Q: What does LDA + Kubo-Greenwood on PBEsol geometries give for ruthenium atoms randomly occupying iridium lattice sites in cubic Ir (Fm-3m) (concentration of 12.0 per 100 host sites, no thermal vibrations, isotropic average) (remark: spin-orbit coupling, which is left out, would probably raise it)?
A: The residual resistivity ρ0 is 1.7 μΩ-cm and the specific residual resistivity of the defects ρ0/c is 0.14 μΩ cm per % of sites.

Task: estimate the LDA + Kubo-Greenwood on PBEsol geometries result for randomly placed Ge atoms on Al sites in NiAl (Pm-3m) (11.8 per 100 lattice sites, or 24% of the Al sites, atoms at rest, averaged over directions).
Answer: residual resistivity ρ0 6.9 μΩ-cm and specific residual resistivity of the defects ρ0/c 0.59 μΩ cm per % of sites